Computed values

crystal; space group; system; method; remark; ⁹¹Zr quadrupole coupling constant CQ [MHz]; spin-up minus spin-down electron count in the atom's Voronoi cell [electrons]
ordered Hf0.5Zr0.5O2; Pc; vacancy–strontium defect pair (v_O–Sr_Hf), polar orthorhombic phase, Hf and Zr in alternate (001) planes, charge -1, spin 1/2, on the O site with 2 Hf and 1 Zr at a mean 2.11 Å, about C1 symmetry, nucleus: Zr with 6 O at 2.03 to 2.24 Å, with the most spin; DD-PBE0 on HSE06 geometries; -; -51.8; 0.321
m-ZrO2; -; chlorine–carbon defect pair (Cl_O–C_O), charge 0, spin 1/2, on the O site with 4 Zr at a mean 2.21 Å and the O site with 3 Zr at a mean 2.09 Å, about C1 symmetry, nucleus: Zr with 6 O at 2.07 to 2.36 Å and 1 C at 2.21 Å, 2.21 Å from the atom with the most spin; DD-PBE0 on HSE06 geometries; this charge is never the stable one; -27.9; 0.092
ZrSiO4; I41/amd; La on Zr's site next to N on O's site, charge +1, spin 1/2, about C1 symmetry, nucleus: Zr with 7 O at 2.04 to 2.50 Å and 1 N at 2.26 Å, 2.26 Å from the atom with the most spin; PBEsol on HSE06 geometries; a lower, rearranged state exists; 27.5; 0.005